Simulation summary

According to PBEsol, O$_6$ScTaZr (space group P4$_2$nm, tetragonal) has an elastic Debye temperature of 566.4 K.